Computed values

Q: What does HSE give for a (0001) surface slab of NbCo3 (about 14 Å thick, with copper in place of the outermost cobalt)?
A: The calculated electronic band gap is 0.00 eV.

Task: estimate the optB88-vdW result for neutral B_Ru in Mg3Ru3Ga2B (space group P-62m) (27-atom cell, μ_i = μ_i(pure element)) (remark: doubtful: it includes the strain energy of another functional's geometry).
Answer: formation enthalpy 1.41 eV